Cs2NbSSe2 in C2/m / r2SCAN+rVV10 / number of electrons in occupied 5p states per Cs atom: 6.0 / centroid of the occupied Cs 5p PDOS (E_VBM = 0): -8.76 eV / number of electrons in occupied 4d states per Nb atom: 4.0 / number of electrons in occupied 4p states per Se atom: 4.8 / centroid of the occupied Se 4p PDOS (E_VBM = 0): -2.22 eV / number of electrons in occupied 3p states per S atom: 4.6